DFT results

MoS4Te2W2 (space group P3m1)
functional: HSE
calculated direct band gap: 0.65 eV
calculated band gap with SOC: 0.14 eV
calculated lowest direct energy gap with spin–orbit effects: 0.47 eV

TaRuRhGa (space group I-4m2)
functional: r²SCAN
remark: metallic, and in good metals electrons carry most of the heat
ratio of bulk to shear moduli (K/G): 2.37
speed of sound (longitudinal): 5.51 km/s
vt: 2.86 km/s
vm: 3.20 km/s
Debye temperature (ΘD): 390 K
κph,min: 1.0 W/m·K